Computed values

According to r2SCAN, TiBa$_2$SiO$_6$ (R-3m, no. 166) has an E$_{form}$ of -3.2 eV atom⁻¹.
According to r2SCAN, Zn2InNbN4 (Pc) has an E$_{form}$ of -0.5 eV atom⁻¹.
According to r2SCAN, ZnRb$_5$GeBr$_3$ (P-62m, no. 189) has an E$_{form}$ of -1.1 eV atom⁻¹.
According to r2SCAN+rVV10, In$_2$SbTe$_2$ (P-3m1, no. 164) has an E$_{form}$ of -0.2 eV atom⁻¹.
According to r2SCAN+rVV10, SnGaO$_2$ (Immm, no. 71) has an E$_{form}$ of -1.6 eV atom⁻¹.
According to r2SCAN, manganese metagermanate (MnGeO$_3$) (P6$_3$/mmc, no. 194) has an E$_{form}$ of -1.7 eV atom⁻¹.
At the vdW-DF-cx level, rhombohedral germanium telluride shows an E$_{form}$ of -0.1 eV atom⁻¹. As measured, it has a formation enthalpy of -33.5 kJ/mol.
At the r2SCAN level, Sr2ZnI6 (P-1) shows an E$_{form}$ of -1.5 eV atom⁻¹.
According to r2SCAN, BeCN2 (Cmc21) has an E$_{form}$ of -0.6 eV atom⁻¹.
At the r2SCAN level, TaPdBO$_6$ (P4$_2$/m, no. 84) shows an E$_{form}$ of -1.8 eV atom⁻¹.
According to r2SCAN, Nd$_2$Tb$_4$O$_{10}$ (P-1, no. 2) has an E$_{form}$ of -3.5 eV atom⁻¹.
According to r2SCAN+rVV10, Mg3SiPN5 (P21) has an E$_{form}$ of -1.2 eV atom⁻¹.
According to r2SCAN+rVV10, FeCN$_3$H$_6$S$_2$ (P-1, no. 2) has an E$_{form}$ of -0.4 eV atom⁻¹.
According to r2SCAN, Cr$_7$N (P-1, no. 2) has an E$_{form}$ of -0.1 eV atom⁻¹.
According to r2SCAN, Ti$_4$C (C2/m, no. 12) has an E$_{form}$ of -0.4 eV atom⁻¹.
According to r2SCAN+rVV10, ZrNi$_2$Te$_3$ (P2$_1$/m, no. 11) has an E$_{form}$ of -0.6 eV atom⁻¹.